| Compound | System | Method | Remark | Bond dissociation energy at 0 K [eV] |
|---|---|---|---|---|
| gas-phase dissociation InMe2(NiPr2) → InMe2 + NiPr2 | - | PBE0-D3(BJ)//ωB97X-D3(BJ) | not checked against measurements | 2.51 |
| gas-phase dissociation GeMe3Cl → GeMe3 + Cl | - | ωB97M-V//ωB97X-D3(BJ) | not checked against measurements | 4.50 |
| gas-phase dissociation GaH2(NMe3) → GaH2 + NMe3 | - | r²SCAN-D4//ωB97X-D3(BJ) | not checked against measurements | 0.98 |
| cleavage of the La(OH)$_2$–OH bond in gas-phase La(OH)$_3$ | - | CCSD(T)//ωB97X-D3(BJ) | not checked against measurements | 5.21 |
| gas-phase dissociation ZrCl2(NMe2) → ZrCl(NMe2) + Cl | - | ωB97M-V//ωB97X-D3(BJ) | not checked against measurements; a ground state's spin is unsure | 5.49 |
| cleavage of the Mg(SH)–SH bond in gas-phase Mg(SH)$_2$ | - | B2GP-PLYP-D3(BJ)//ωB97X-D3(BJ) | not checked against measurements | 3.48 |
| gas-phase dissociation Mo(NtBu)2Br2 → Mo(NtBu)2Br + Br | - | PBE0-D3(BJ)//ωB97X-D3(BJ) | not checked against measurements | 3.65 |
| cleavage of the Ru(CO)$_3$(PH$_3$)–CO bond in gas-phase Ru(CO)$_4$(PH$_3$) | - | ωB97M-V//ωB97X-D3(BJ) | not checked against measurements | 1.32 |
| the gas-phase dissociation SnO → Sn + O | - | r²SCAN-D4//ωB97X-D3(BJ) | not checked against measurements; an atom's spin-orbit lowering may be too small | 5.44 |
| gas-phase GaH$_2$(NH$_3$) fragmenting into GaH(NH$_3$) and atomic hydrogen | - | r²SCAN-D4//ωB97X-D3(BJ) | not checked against measurements | 2.14 |
| gas-phase dissociation Ru(CO)3(py) → Ru(CO)3 + pyridine | py: pyridine | PBE0-D3(BJ)//ωB97X-D3(BJ) | not checked against measurements | 1.63 |
| gas-phase HONO fragmenting into N(OH) and atomic oxygen | parent molecule: nitrous acid | ωB97M-V//ωB97X-D3(BJ) | not checked against measurements | 5.49 |
| the gas-phase dissociation MoOCl(NEtMe) → MoO(NEtMe) + Cl | - | r²SCAN-D4//ωB97X-D3(BJ) | not checked against measurements; a ground state's spin is unsure | 4.46 |
| gas-phase dissociation Ta(NtBu)(NEtMe) → Ta(NEtMe) + NtBu | - | ωB97M-V//ωB97X-D3(BJ) | not checked against measurements | 5.80 |
| cleavage of the MoO$_2$Cl–NH$_2$ bond in gas-phase MoO$_2$Cl(NH$_2$) | - | CCSD(T)//ωB97X-D3(BJ) | not checked against measurements; some of this molecule's thresholds have a large triples correction | 3.92 |
| the gas-phase dissociation GaH2(OtBu) → GaH(OtBu) + H | - | PBE0-D3(BJ)//ωB97X-D3(BJ) | not checked against measurements | 3.18 |